DFT-PBEsol predicts that the point defect Zr_Hf in baddeleyite-type hafnium(IV) oxide (neutral charge state) has a Zr–O distance (7th nearest O atom) of 2.24 Å and a Zr–O stretching force constant for the 7th nearest O atom of 0.4 eV/Å².
DFT (r2SCAN) gives the point defect Zr_In in cubic diindium trioxide (In(C2) site, q = +1) a separation between the zirconium atom and each of its 2 nearest oxygen atoms of 2.07 Å, a Zr–O bond-stretching stiffness for each of the 2 O atoms closest to Zr of 7.1 eV/Å², a zirconium–oxygen separation for the 3rd to 4th closest neighbouring oxygen atoms of 2.10 Å, a spring constant for stretching between zirconium and the 3rd to 4th closest oxygen atoms of 6.3 eV/Å², a d(Zr–O) for the 5th–6th nearest O atoms of 2.20 Å and a k_stretch(Zr–O) for the 5th–6th nearest O of 3.3 eV/Å².
DFT (r2SCAN) gives the point defect Zr_Sn in rutile tin(IV) oxide (space group P42/mnm) (neutral charge state) a separation between the zirconium atom and each of its 6 nearest oxygen atoms of 2.09 Å and a Zr–O bond-stretching stiffness for each of the 6 O atoms closest to Zr of 6.0 eV/Å².
hybrid DFT (HSE06) predicts that the point defect Zr_Zn in IGZO (ZnInGaO4) (space group R3m) (ordered structure, +2 charge state) (remark: its small supercell probably lowers the symmetry) has a separation between the zirconium atom and each of its 3 nearest oxygen atoms of 1.98 Å, a Zr–O bond-stretching stiffness for each of the 3 O atoms closest to Zr of 14.7 eV/Å², a Zr–O distance (4th nearest O atom) of 2.00 Å, a Zr–O stretching force constant for the 4th nearest O atom of 12.5 eV/Å², a Zr–O distance (5th nearest O atom) of 2.33 Å and a Zr–O stretching force constant for the 5th nearest O atom of 0.9 eV/Å².